Relaxed structures from a DFT study of these cases:
- a 2-atom W cluster on bare RuAl(110)
- a single W adatom on bare RuAl(110)
- a 3-atom W cluster on bare RuAl(110)
- a 4-atom W cluster on bare RuAl(110)
- a 5-atom W cluster on bare RuAl(110)
- a 6-atom W cluster on bare RuAl(110)

They can include metastable forms and reference structures, such as a clean host or a free molecule. Learned potentials proposed many of the starting structures, and made any amorphous part.

A slab (Al32Ru32W), relaxed in PBEsol with the first 32 atoms held:
65
Lattice="11.9071 0 0 -5.9535 8.4196 0 0 0 24.8" pbc="T T F"
Al 1.488 0 2
Al 4.465 0 2
Al 7.442 0 2
Al 10.419 0 2
Ru 0 2.105 2
Ru 2.977 2.105 2
Ru 5.954 2.105 2
Ru 8.93 2.105 2
Al -1.488 4.21 2
Al 1.488 4.21 2
Al 4.465 4.21 2
Al 7.442 4.21 2
Ru -2.977 6.315 2
Ru 0 6.315 2
Ru 2.977 6.315 2
Ru 5.954 6.315 2
Ru 0 0 4.105
Ru 2.977 0 4.105
Ru 5.954 0 4.105
Ru 8.93 0 4.105
Al -1.488 2.105 4.105
Al 1.488 2.105 4.105
Al 4.465 2.105 4.105
Al 7.442 2.105 4.105
Ru -2.977 4.21 4.105
Ru 0 4.21 4.105
Ru 2.977 4.21 4.105
Ru 5.954 4.21 4.105
Al -4.465 6.315 4.105
Al -1.488 6.315 4.105
Al 1.488 6.315 4.105
Al 4.465 6.315 4.105
Al 1.544 0 6.121
Al 7.387 0 6.121
Al 10.418 0 6.137
Al 4.465 0 6.21
Ru -0.006 2.094 6.243
Ru 2.98 2.113 6.183
Ru 5.95 2.113 6.183
Ru 8.937 2.094 6.243
Al -1.488 4.216 6.176
Al 1.488 4.21 6.184
Al 4.465 4.204 6.176
Al 7.442 4.21 6.184
Ru -2.974 6.306 6.184
Ru -0.003 6.307 6.184
Ru 2.983 6.325 6.243
Ru 5.947 6.325 6.243
Ru 0.036 0 8.262
Ru 2.923 0 8.273
Ru 6.007 0 8.273
Ru 8.894 -0.001 8.262
Al 1.493 2.14 8.328
Al 4.465 2.051 8.313
Al 7.437 2.14 8.328
Ru 2.985 4.165 8.261
Ru 5.946 4.165 8.261
Ru -2.969 4.254 8.261
Ru -0.008 4.255 8.261
Al 1.484 6.279 8.328
Al 7.447 6.279 8.328
Al -1.488 6.368 8.314
Al -1.488 2.215 8.366
Al 4.465 6.205 8.366
W 10.419 0.002 9.932

A slab (Al32Ru32W, net moment 2.2 μB), relaxed in r2SCAN+rVV10 with the first 32 atoms held:
65
Lattice="11.9071 0 0 -5.9535 8.4196 0 0 0 24.8" pbc="T T F"
Al 1.488 0 2
Al 4.465 0 2
Al 7.442 0 2
Al 10.419 0 2
Ru 0 2.105 2
Ru 2.977 2.105 2
Ru 5.954 2.105 2
Ru 8.93 2.105 2
Al -1.488 4.21 2
Al 1.488 4.21 2
Al 4.465 4.21 2
Al 7.442 4.21 2
Ru -2.977 6.315 2
Ru 0 6.315 2
Ru 2.977 6.315 2
Ru 5.954 6.315 2
Ru 0 0 4.105
Ru 2.977 0 4.105
Ru 5.954 0 4.105
Ru 8.93 0 4.105
Al -1.488 2.105 4.105
Al 1.488 2.105 4.105
Al 4.465 2.105 4.105
Al 7.442 2.105 4.105
Ru -2.977 4.21 4.105
Ru 0 4.21 4.105
Ru 2.977 4.21 4.105
Ru 5.954 4.21 4.105
Al -4.465 6.315 4.105
Al -1.488 6.315 4.105
Al 1.488 6.315 4.105
Al 4.465 6.315 4.105
Al 1.55 0 6.122
Al 7.381 0 6.122
Al 10.419 0 6.134
Al 4.465 0 6.219
Ru -0.007 2.095 6.246
Ru 2.978 2.113 6.185
Ru 5.952 2.113 6.185
Ru 8.938 2.095 6.246
Al -1.488 4.22 6.184
Al 1.488 4.21 6.193
Al 4.465 4.2 6.184
Al 7.442 4.21 6.193
Ru -2.975 6.307 6.185
Ru -0.001 6.306 6.185
Ru 2.984 6.324 6.246
Ru 5.946 6.324 6.246
Ru 0.035 0 8.279
Ru 2.923 0 8.302
Ru 6.007 0 8.302
Ru 8.896 0 8.278
Al 4.465 2.05 8.29
Al 1.496 2.141 8.308
Al 7.434 2.141 8.308
Ru 2.986 4.165 8.292
Ru 5.944 4.165 8.292
Ru -2.967 4.255 8.292
Ru -0.009 4.255 8.292
Al 1.48 6.279 8.308
Al 7.45 6.279 8.308
Al -1.488 6.37 8.29
Al -1.488 2.21 8.352
Al 4.465 6.21 8.352
W 10.419 0 9.941

A slab (Al32Ru32W), relaxed in RPBE with the first 32 atoms held:
65
Lattice="11.9071 0 0 -5.9535 8.4196 0 0 0 24.8" pbc="T T F"
Al 1.488 0 2
Al 4.465 0 2
Al 7.442 0 2
Al 10.419 0 2
Ru 0 2.105 2
Ru 2.977 2.105 2
Ru 5.954 2.105 2
Ru 8.93 2.105 2
Al -1.488 4.21 2
Al 1.488 4.21 2
Al 4.465 4.21 2
Al 7.442 4.21 2
Ru -2.977 6.315 2
Ru 0 6.315 2
Ru 2.977 6.315 2
Ru 5.954 6.315 2
Ru 0 0 4.105
Ru 2.977 0 4.105
Ru 5.954 0 4.105
Ru 8.93 0 4.105
Al -1.488 2.105 4.105
Al 1.488 2.105 4.105
Al 4.465 2.105 4.105
Al 7.442 2.105 4.105
Ru -2.977 4.21 4.105
Ru 0 4.21 4.105
Ru 2.977 4.21 4.105
Ru 5.954 4.21 4.105
Al -4.465 6.315 4.105
Al -1.488 6.315 4.105
Al 1.488 6.315 4.105
Al 4.465 6.315 4.105
Al 1.538 0 6.177
Al 7.392 0 6.177
Al 10.419 0 6.199
Ru 2.979 2.113 6.234
Ru 5.952 2.113 6.234
Al -1.488 4.216 6.235
Al 1.489 4.21 6.242
Al 4.465 4.204 6.235
Al 7.442 4.21 6.242
Ru -2.975 6.307 6.234
Ru -0.002 6.307 6.234
Al 4.465 0 6.268
Ru -0.007 2.094 6.295
Ru 8.938 2.094 6.294
Ru 2.984 6.326 6.294
Ru 5.946 6.326 6.294
Ru 0.036 0 8.4
Ru 2.93 0 8.391
Ru 6.001 0 8.391
Ru 8.894 0 8.4
Al 1.493 2.138 8.429
Al 4.465 2.057 8.41
Al 7.438 2.138 8.429
Ru 2.985 4.169 8.38
Ru 5.946 4.169 8.38
Ru -2.969 4.251 8.38
Ru -0.008 4.251 8.38
Al 1.484 6.282 8.429
Al 7.446 6.282 8.429
Al -1.488 6.363 8.411
Al -1.488 2.201 8.472
Al 4.465 6.219 8.472
W 10.419 0.001 10.108

A slab (Al32Ru32W2), relaxed in PBEsol with the first 32 atoms held:
66
Lattice="11.9071 0 0 -5.9535 8.4196 0 0 0 24.8" pbc="T T F"
Al 1.488 0 2
Al 4.465 0 2
Al 7.442 0 2
Al 10.419 0 2
Ru 0 2.105 2
Ru 2.977 2.105 2
Ru 5.954 2.105 2
Ru 8.93 2.105 2
Al -1.488 4.21 2
Al 1.488 4.21 2
Al 4.465 4.21 2
Al 7.442 4.21 2
Ru -2.977 6.315 2
Ru 0 6.315 2
Ru 2.977 6.315 2
Ru 5.954 6.315 2
Ru 0 0 4.105
Ru 2.977 0 4.105
Ru 5.954 0 4.105
Ru 8.93 0 4.105
Al -1.488 2.105 4.105
Al 1.488 2.105 4.105
Al 4.465 2.105 4.105
Al 7.442 2.105 4.105
Ru -2.977 4.21 4.105
Ru 0 4.21 4.105
Ru 2.977 4.21 4.105
Ru 5.954 4.21 4.105
Al -4.465 6.315 4.105
Al -1.488 6.315 4.105
Al 1.488 6.315 4.105
Al 4.465 6.315 4.105
Al 4.466 0.009 6.209
Ru 0.054 2.105 6.171
Ru 2.977 2.105 6.188
Ru 5.954 2.105 6.188
Ru 8.877 2.105 6.171
Al -1.488 4.216 6.175
Al 1.52 4.229 6.169
Al 4.465 4.2 6.209
Al 7.411 4.229 6.17
Ru -2.963 6.308 6.223
Ru -0.014 6.308 6.223
Ru 2.991 6.322 6.223
Ru 5.939 6.322 6.223
Al -4.434 8.401 6.169
Al 1.457 8.401 6.17
Al 4.465 8.414 6.175
Al -1.488 2.104 7.965
Ru 2.952 0.022 8.28
Ru 5.979 0.023 8.281
Al 1.474 2.105 8.345
Al 4.465 2.105 8.309
Al 7.457 2.106 8.345
Ru 2.951 4.188 8.28
Ru 5.978 4.188 8.28
Al -4.465 6.314 8.349
Al 1.488 6.314 8.35
Ru 0.004 0 8.37
Ru 8.925 0 8.371
Ru 0.004 4.21 8.371
Ru 8.927 4.21 8.37
Al 4.465 6.266 8.355
Al -1.488 6.364 8.355
W 10.419 0.723 10.038
W -1.488 3.485 10.038

A slab (Al32Ru32W2, net moment 4.6 μB), relaxed in r2SCAN+rVV10 with the first 32 atoms held:
66
Lattice="11.9071 0 0 -5.9535 8.4196 0 0 0 24.8" pbc="T T F"
Al 1.488 0 2
Al 4.465 0 2
Al 7.442 0 2
Al 10.419 0 2
Ru 0 2.105 2
Ru 2.977 2.105 2
Ru 5.954 2.105 2
Ru 8.93 2.105 2
Al -1.488 4.21 2
Al 1.488 4.21 2
Al 4.465 4.21 2
Al 7.442 4.21 2
Ru -2.977 6.315 2
Ru 0 6.315 2
Ru 2.977 6.315 2
Ru 5.954 6.315 2
Ru 0 0 4.105
Ru 2.977 0 4.105
Ru 5.954 0 4.105
Ru 8.93 0 4.105
Al -1.488 2.105 4.105
Al 1.488 2.105 4.105
Al 4.465 2.105 4.105
Al 7.442 2.105 4.105
Ru -2.977 4.21 4.105
Ru 0 4.21 4.105
Ru 2.977 4.21 4.105
Ru 5.954 4.21 4.105
Al -4.465 6.315 4.105
Al -1.488 6.315 4.105
Al 1.488 6.315 4.105
Al 4.465 6.315 4.105
Al 4.465 0.008 6.219
Ru 0.046 2.105 6.188
Ru 2.978 2.105 6.188
Ru 5.953 2.105 6.188
Ru 8.885 2.105 6.188
Al -1.488 4.212 6.171
Al 1.529 4.227 6.166
Al 4.465 4.202 6.219
Al 7.402 4.227 6.166
Ru -2.963 6.304 6.23
Ru -0.013 6.304 6.23
Ru 2.99 6.325 6.23
Ru 5.94 6.325 6.23
Al -4.425 8.402 6.166
Al 1.448 8.402 6.166
Al 4.465 8.417 6.171
Al -1.488 2.105 7.998
Ru 2.95 0.024 8.306
Ru 5.981 0.024 8.307
Al 1.483 2.105 8.319
Al 4.465 2.105 8.292
Al 7.447 2.105 8.319
Ru 2.95 4.186 8.307
Ru 5.981 4.186 8.307
Al -4.465 6.315 8.338
Al 1.488 6.315 8.338
Al 4.465 6.259 8.348
Al -1.488 6.37 8.348
Ru -2.977 4.213 8.385
Ru 0.001 4.213 8.385
Ru 2.976 8.417 8.385
Ru 5.954 8.417 8.385
W 10.419 0.647 10.044
W -1.488 3.562 10.044

A slab (Al32Ru32W2), relaxed in RPBE with the first 32 atoms held:
66
Lattice="11.9071 0 0 -5.9535 8.4196 0 0 0 24.8" pbc="T T F"
Al 1.488 0 2
Al 4.465 0 2
Al 7.442 0 2
Al 10.419 0 2
Ru 0 2.105 2
Ru 2.977 2.105 2
Ru 5.954 2.105 2
Ru 8.93 2.105 2
Al -1.488 4.21 2
Al 1.488 4.21 2
Al 4.465 4.21 2
Al 7.442 4.21 2
Ru -2.977 6.315 2
Ru 0 6.315 2
Ru 2.977 6.315 2
Ru 5.954 6.315 2
Ru 0 0 4.105
Ru 2.977 0 4.105
Ru 5.954 0 4.105
Ru 8.93 0 4.105
Al -1.488 2.105 4.105
Al 1.488 2.105 4.105
Al 4.465 2.105 4.105
Al 7.442 2.105 4.105
Ru -2.977 4.21 4.105
Ru 0 4.21 4.105
Ru 2.977 4.21 4.105
Ru 5.954 4.21 4.105
Al -4.465 6.315 4.105
Al -1.488 6.315 4.105
Al 1.488 6.315 4.105
Al 4.465 6.315 4.105
Al 10.419 -0.001 6.238
Ru 0.045 2.105 6.231
Ru 2.976 2.105 6.239
Ru 5.954 2.105 6.239
Ru 8.885 2.105 6.23
Al -1.488 4.211 6.238
Al 1.52 4.227 6.227
Al 7.411 4.227 6.227
Al -4.434 8.403 6.227
Al 1.457 8.403 6.227
Al 4.465 0.007 6.266
Al 4.465 4.203 6.266
Ru -2.965 6.303 6.272
Ru -0.012 6.303 6.272
Ru 2.989 6.326 6.272
Ru 5.942 6.326 6.272
Al -1.488 2.105 8.087
Ru 2.956 0.017 8.396
Ru 5.974 0.017 8.396
Al 1.483 2.105 8.449
Al 4.465 2.105 8.408
Al 7.447 2.105 8.448
Ru 2.957 4.193 8.396
Ru 5.974 4.193 8.396
Ru 0.007 0.001 8.508
Ru 8.924 0.001 8.508
Ru 0.007 4.21 8.508
Ru 8.923 4.209 8.508
Al -4.465 6.315 8.451
Al 1.489 6.315 8.451
Al 4.465 6.279 8.45
Al -1.489 6.351 8.451
W 10.419 0.727 10.215
W -1.488 3.484 10.215

A slab (Al32Ru32W3), relaxed in PBEsol with the first 32 atoms held:
67
Lattice="11.9071 0 0 -5.9535 8.4196 0 0 0 24.8" pbc="T T F"
Al 1.488 0 2
Al 4.465 0 2
Al 7.442 0 2
Al 10.419 0 2
Ru 0 2.105 2
Ru 2.977 2.105 2
Ru 5.954 2.105 2
Ru 8.93 2.105 2
Al -1.488 4.21 2
Al 1.488 4.21 2
Al 4.465 4.21 2
Al 7.442 4.21 2
Ru -2.977 6.315 2
Ru 0 6.315 2
Ru 2.977 6.315 2
Ru 5.954 6.315 2
Ru 0 0 4.105
Ru 2.977 0 4.105
Ru 5.954 0 4.105
Ru 8.93 0 4.105
Al -1.488 2.105 4.105
Al 1.488 2.105 4.105
Al 4.465 2.105 4.105
Al 7.442 2.105 4.105
Ru -2.977 4.21 4.105
Ru 0 4.21 4.105
Ru 2.977 4.21 4.105
Ru 5.954 4.21 4.105
Al -4.465 6.315 4.105
Al -1.488 6.315 4.105
Al 1.488 6.315 4.105
Al 4.465 6.315 4.105
Ru 3.013 6.315 6.138
Al 1.462 0.022 6.166
Al 4.467 0.01 6.191
Al 7.458 0.009 6.194
Al 10.426 0.004 6.207
Ru -0.005 2.126 6.227
Ru 2.986 2.109 6.225
Ru 5.947 2.084 6.226
Ru 8.94 2.101 6.224
Al -1.487 4.2 6.19
Al 1.505 4.201 6.194
Al 4.473 4.206 6.206
Al 7.415 4.188 6.167
Ru -3.025 6.315 6.162
Ru 0.009 6.315 6.177
Ru 5.954 6.315 6.176
Al -1.561 6.314 8.046
Al 1.598 6.314 8.124
Ru 2.931 0.027 8.316
Al 7.417 2.059 8.337
Al 1.464 2.152 8.34
Ru 2.984 4.22 8.292
Ru 5.976 4.219 8.27
Ru 8.886 4.182 8.316
Al -4.46 6.313 8.325
Al 4.483 6.316 8.299
Ru -5.929 8.411 8.27
Ru 2.982 8.41 8.292
Al -1.476 2.088 8.355
Al 4.477 2.12 8.356
Ru -0.025 4.266 8.454
Ru -0.027 8.363 8.456
W -1.648 4.873 10.201
W -1.653 7.752 10.201
W 0.24 6.315 10.317

A slab (Al32Ru32W3), relaxed in PBEsol with the first 32 atoms held:
67
Lattice="11.9071 0 0 -5.9535 8.4196 0 0 0 24.8" pbc="T T F"
Al 1.488 0 2
Al 4.465 0 2
Al 7.442 0 2
Al 10.419 0 2
Ru 0 2.105 2
Ru 2.977 2.105 2
Ru 5.954 2.105 2
Ru 8.93 2.105 2
Al -1.488 4.21 2
Al 1.488 4.21 2
Al 4.465 4.21 2
Al 7.442 4.21 2
Ru -2.977 6.315 2
Ru 0 6.315 2
Ru 2.977 6.315 2
Ru 5.954 6.315 2
Ru 0 0 4.105
Ru 2.977 0 4.105
Ru 5.954 0 4.105
Ru 8.93 0 4.105
Al -1.488 2.105 4.105
Al 1.488 2.105 4.105
Al 4.465 2.105 4.105
Al 7.442 2.105 4.105
Ru -2.977 4.21 4.105
Ru 0 4.21 4.105
Ru 2.977 4.21 4.105
Ru 5.954 4.21 4.105
Al -4.465 6.315 4.105
Al -1.488 6.315 4.105
Al 1.488 6.315 4.105
Al 4.465 6.315 4.105
Ru 5.917 2.105 6.137
Ru 0.049 2.105 6.161
Ru 2.976 2.105 6.175
Ru 8.921 2.105 6.177
Al -1.489 4.221 6.191
Al 1.515 4.232 6.166
Al 4.457 4.214 6.206
Al 7.426 4.218 6.196
Ru -2.971 6.294 6.225
Ru -0.01 6.32 6.224
Ru 2.982 6.336 6.225
Ru 5.944 6.31 6.224
Al -4.439 8.397 6.165
Al -1.496 8.416 6.206
Al 1.473 8.411 6.196
Al 4.464 8.409 6.191
Al -1.416 2.105 8.043
Al 7.332 2.106 8.125
Ru 2.953 0.007 8.271
Ru 5.946 0.01 8.293
Al 1.483 2.106 8.326
Al 4.446 2.104 8.299
Ru 0.046 4.239 8.317
Ru 2.953 4.202 8.271
Ru 5.945 4.2 8.293
Al 7.466 6.266 8.337
Al 1.514 6.363 8.337
Ru -5.908 8.391 8.316
Al -1.501 6.329 8.356
Al 4.453 6.301 8.355
Ru 8.957 0.058 8.457
Ru 8.957 4.152 8.457
W 10.589 0.673 10.203
W -1.319 3.537 10.203
W 8.693 2.104 10.318

A slab (Al32Ru32W3), relaxed in PBEsol with the first 32 atoms held:
67
Lattice="11.9071 0 0 -5.9535 8.4196 0 0 0 24.8" pbc="T T F"
Al 1.488 0 2
Al 4.465 0 2
Al 7.442 0 2
Al 10.419 0 2
Ru 0 2.105 2
Ru 2.977 2.105 2
Ru 5.954 2.105 2
Ru 8.93 2.105 2
Al -1.488 4.21 2
Al 1.488 4.21 2
Al 4.465 4.21 2
Al 7.442 4.21 2
Ru -2.977 6.315 2
Ru 0 6.315 2
Ru 2.977 6.315 2
Ru 5.954 6.315 2
Ru 0 0 4.105
Ru 2.977 0 4.105
Ru 5.954 0 4.105
Ru 8.93 0 4.105
Al -1.488 2.105 4.105
Al 1.488 2.105 4.105
Al 4.465 2.105 4.105
Al 7.442 2.105 4.105
Ru -2.977 4.21 4.105
Ru 0 4.21 4.105
Ru 2.977 4.21 4.105
Ru 5.954 4.21 4.105
Al -4.465 6.315 4.105
Al -1.488 6.315 4.105
Al 1.488 6.315 4.105
Al 4.465 6.315 4.105
Al 7.388 0 6.127
Al 10.473 0 6.126
Al 1.502 0 6.165
Al 4.452 0 6.165
Ru 0 2.121 6.213
Ru 2.977 2.107 6.18
Ru 5.954 2.121 6.214
Al -1.494 4.211 6.178
Al 1.495 4.211 6.178
Al 4.459 4.211 6.179
Al 7.448 4.211 6.178
Ru -2.977 6.313 6.179
Ru 0 6.299 6.213
Ru 5.954 6.3 6.214
Ru 8.93 2.083 6.252
Ru 2.977 6.34 6.254
Ru 8.931 0.004 8.22
Al 1.495 2.084 8.327
Al 4.458 2.084 8.327
Ru -2.976 4.25 8.256
Ru -0.001 4.203 8.255
Ru 2.976 4.156 8.256
Ru 5.955 4.203 8.257
Al -4.458 6.326 8.325
Al -1.495 6.326 8.325
Ru -5.914 8.417 8.284
Ru -2.977 8.415 8.259
Ru -0.04 8.416 8.284
Al -1.468 2.159 8.356
Al 7.423 2.158 8.357
Al 1.471 6.245 8.356
Al 4.482 6.245 8.356
W 1.579 8.381 10.165
W 4.375 8.383 10.165
W 2.977 8.303 12

A slab (Al32Ru32W3, net moment 3 μB), relaxed in r2SCAN+rVV10 with the first 32 atoms held:
67
Lattice="11.9071 0 0 -5.9535 8.4196 0 0 0 24.8" pbc="T T F"
Al 1.488 0 2
Al 4.465 0 2
Al 7.442 0 2
Al 10.419 0 2
Ru 0 2.105 2
Ru 2.977 2.105 2
Ru 5.954 2.105 2
Ru 8.93 2.105 2
Al -1.488 4.21 2
Al 1.488 4.21 2
Al 4.465 4.21 2
Al 7.442 4.21 2
Ru -2.977 6.315 2
Ru 0 6.315 2
Ru 2.977 6.315 2
Ru 5.954 6.315 2
Ru 0 0 4.105
Ru 2.977 0 4.105
Ru 5.954 0 4.105
Ru 8.93 0 4.105
Al -1.488 2.105 4.105
Al 1.488 2.105 4.105
Al 4.465 2.105 4.105
Al 7.442 2.105 4.105
Ru -2.977 4.21 4.105
Ru 0 4.21 4.105
Ru 2.977 4.21 4.105
Ru 5.954 4.21 4.105
Al -4.465 6.315 4.105
Al -1.488 6.315 4.105
Al 1.488 6.315 4.105
Al 4.465 6.315 4.105
Ru 5.92 2.105 6.145
Ru 0.044 2.105 6.17
Ru 2.975 2.105 6.18
Ru 8.923 2.105 6.185
Al -1.49 4.22 6.191
Al 1.517 4.232 6.17
Al 4.457 4.212 6.215
Al 7.423 4.219 6.197
Ru -2.97 6.295 6.228
Ru -0.011 6.32 6.226
Ru 2.983 6.335 6.228
Ru 5.943 6.309 6.226
Al -4.436 8.398 6.17
Al -1.496 8.418 6.215
Al 1.47 8.411 6.197
Al 4.464 8.409 6.191
Al -1.417 2.105 8.051
Al 7.338 2.105 8.117
Ru 2.952 0.009 8.297
Ru 5.95 0.015 8.317
Al 1.484 2.106 8.307
Al 4.447 2.104 8.285
Ru 0.04 4.237 8.333
Ru 2.952 4.2 8.297
Ru 5.95 4.195 8.317
Al -1.5 6.333 8.339
Al 4.454 6.297 8.339
Al 7.465 6.265 8.317
Al 1.512 6.364 8.318
Ru -5.913 8.393 8.333
Ru 8.961 0.056 8.471
Ru 8.961 4.154 8.471
W 10.584 0.668 10.222
W -1.323 3.541 10.222
W 8.69 2.104 10.324

A slab (Al32Ru32W3), relaxed in RPBE with the first 32 atoms held:
67
Lattice="11.9071 0 0 -5.9535 8.4196 0 0 0 24.8" pbc="T T F"
Al 1.488 0 2
Al 4.465 0 2
Al 7.442 0 2
Al 10.419 0 2
Ru 0 2.105 2
Ru 2.977 2.105 2
Ru 5.954 2.105 2
Ru 8.93 2.105 2
Al -1.488 4.21 2
Al 1.488 4.21 2
Al 4.465 4.21 2
Al 7.442 4.21 2
Ru -2.977 6.315 2
Ru 0 6.315 2
Ru 2.977 6.315 2
Ru 5.954 6.315 2
Ru 0 0 4.105
Ru 2.977 0 4.105
Ru 5.954 0 4.105
Ru 8.93 0 4.105
Al -1.488 2.105 4.105
Al 1.488 2.105 4.105
Al 4.465 2.105 4.105
Al 7.442 2.105 4.105
Ru -2.977 4.21 4.105
Ru 0 4.21 4.105
Ru 2.977 4.21 4.105
Ru 5.954 4.21 4.105
Al -4.465 6.315 4.105
Al -1.488 6.315 4.105
Al 1.488 6.315 4.105
Al 4.465 6.315 4.105
Ru 0.04 2.105 6.223
Ru 2.975 2.105 6.228
Ru 5.921 2.105 6.193
Ru 8.925 2.105 6.233
Al 1.513 4.231 6.223
Al -4.44 8.399 6.223
Al -1.487 4.216 6.253
Al 4.458 4.215 6.263
Al 7.424 4.217 6.251
Ru -2.971 6.291 6.277
Ru -0.009 6.317 6.274
Ru 2.983 6.339 6.277
Ru 5.944 6.313 6.274
Al -1.496 8.415 6.264
Al 1.471 8.413 6.251
Al 4.466 8.413 6.253
Al -1.424 2.105 8.166
Al 7.346 2.105 8.219
Ru 2.956 0.006 8.386
Ru 5.947 0.009 8.411
Al 1.488 2.105 8.428
Al 4.447 2.105 8.4
Ru 0.043 4.236 8.443
Ru 2.957 4.204 8.386
Ru 5.947 4.201 8.411
Al 7.464 6.272 8.434
Al 1.511 6.357 8.434
Ru -5.911 8.393 8.443
Al -1.499 6.325 8.452
Al 4.454 6.304 8.452
Ru 8.949 0.051 8.594
Ru 8.949 4.159 8.594
W 10.582 0.672 10.385
W -1.326 3.538 10.385
W 8.656 2.105 10.494

A slab (Al32Ru32W3, net moment 2.3 μB), relaxed in r2SCAN+rVV10 with the first 32 atoms held:
67
Lattice="11.9071 0 0 -5.9535 8.4196 0 0 0 24.8" pbc="T T F"
Al 1.488 0 2
Al 4.465 0 2
Al 7.442 0 2
Al 10.419 0 2
Ru 0 2.105 2
Ru 2.977 2.105 2
Ru 5.954 2.105 2
Ru 8.93 2.105 2
Al -1.488 4.21 2
Al 1.488 4.21 2
Al 4.465 4.21 2
Al 7.442 4.21 2
Ru -2.977 6.315 2
Ru 0 6.315 2
Ru 2.977 6.315 2
Ru 5.954 6.315 2
Ru 0 0 4.105
Ru 2.977 0 4.105
Ru 5.954 0 4.105
Ru 8.93 0 4.105
Al -1.488 2.105 4.105
Al 1.488 2.105 4.105
Al 4.465 2.105 4.105
Al 7.442 2.105 4.105
Ru -2.977 4.21 4.105
Ru 0 4.21 4.105
Ru 2.977 4.21 4.105
Ru 5.954 4.21 4.105
Al -4.465 6.315 4.105
Al -1.488 6.315 4.105
Al 1.488 6.315 4.105
Al 4.465 6.315 4.105
Al 7.386 0.001 6.124
Al 10.474 0 6.124
Al 1.506 0 6.167
Al 4.447 0 6.167
Ru -0.001 2.121 6.217
Ru 2.977 2.111 6.184
Ru 5.954 2.121 6.217
Al -1.493 4.212 6.187
Al 1.493 4.21 6.187
Al 4.461 4.21 6.187
Al 7.446 4.212 6.187
Ru -2.977 6.31 6.184
Ru 0.001 6.299 6.218
Ru 5.953 6.299 6.217
Ru 8.93 2.085 6.258
Ru 2.977 6.337 6.259
Ru 8.93 0.003 8.234
Al 1.496 2.084 8.307
Al 4.458 2.084 8.307
Al -1.466 2.158 8.34
Al 7.419 2.158 8.34
Ru -0.001 4.206 8.29
Ru 2.977 4.157 8.283
Ru 5.955 4.206 8.29
Ru -2.977 4.255 8.283
Al -4.458 6.33 8.306
Al -1.496 6.33 8.306
Al 1.468 6.251 8.34
Al 4.486 6.251 8.34
Ru -5.916 8.418 8.296
Ru -2.977 8.417 8.282
Ru -0.038 8.418 8.296
W 1.577 8.393 10.177
W 4.377 8.393 10.177
W 2.977 8.335 12.021

A slab (Al32Ru32W3), relaxed in RPBE with the first 32 atoms held:
67
Lattice="11.9071 0 0 -5.9535 8.4196 0 0 0 24.8" pbc="T T F"
Al 1.488 0 2
Al 4.465 0 2
Al 7.442 0 2
Al 10.419 0 2
Ru 0 2.105 2
Ru 2.977 2.105 2
Ru 5.954 2.105 2
Ru 8.93 2.105 2
Al -1.488 4.21 2
Al 1.488 4.21 2
Al 4.465 4.21 2
Al 7.442 4.21 2
Ru -2.977 6.315 2
Ru 0 6.315 2
Ru 2.977 6.315 2
Ru 5.954 6.315 2
Ru 0 0 4.105
Ru 2.977 0 4.105
Ru 5.954 0 4.105
Ru 8.93 0 4.105
Al -1.488 2.105 4.105
Al 1.488 2.105 4.105
Al 4.465 2.105 4.105
Al 7.442 2.105 4.105
Ru -2.977 4.21 4.105
Ru 0 4.21 4.105
Ru 2.977 4.21 4.105
Ru 5.954 4.21 4.105
Al -4.465 6.315 4.105
Al -1.488 6.315 4.105
Al 1.488 6.315 4.105
Al 4.465 6.315 4.105
Al 1.497 0 6.219
Al 4.457 0 6.219
Al 7.401 0 6.191
Al 10.46 0 6.191
Ru 2.977 2.107 6.233
Al -1.494 4.21 6.237
Al 1.494 4.21 6.237
Al 4.459 4.21 6.237
Al 7.448 4.211 6.237
Ru -2.977 6.313 6.232
Ru -0.001 2.118 6.265
Ru 5.955 2.118 6.265
Ru 8.93 2.085 6.297
Ru 0.001 6.302 6.265
Ru 2.977 6.335 6.299
Ru 5.952 6.302 6.265
Ru 8.93 0.002 8.379
Al 1.494 2.091 8.426
Al 4.46 2.091 8.425
Ru -2.977 4.249 8.375
Ru 0 4.207 8.376
Ru 2.977 4.166 8.375
Ru 5.954 4.207 8.376
Al -4.459 6.325 8.425
Al -1.494 6.325 8.425
Ru -5.915 8.418 8.413
Ru -2.977 8.418 8.366
Ru -0.039 8.418 8.413
Al -1.471 2.15 8.455
Al 7.424 2.15 8.455
Al 1.472 6.264 8.455
Al 4.482 6.264 8.455
W 1.572 8.402 10.364
W 4.382 8.402 10.364
W 2.977 8.365 12.23
